Ta2CuRuNi2Ga2 (C222); r2SCAN; lowest optical phonon at the zone centre (negative if imaginary): 51.63 cm⁻¹
Cs2Rb2OBr2 (I4/mmm); mBEEF; volume: 40 Å³/atom